Calculated properties

Crystal, Symmetry, Theory, Lattice constant a [Å], Lattice constant c [Å], Density [g/cm³], Mean distance to the nearest neighbour [Å], Shortest distance between two atoms [Å]
tetragonal Mo1 Ta1, P4/nmm, r²SCAN, 3.209, 12.96, 13.79, 2.752, 2.711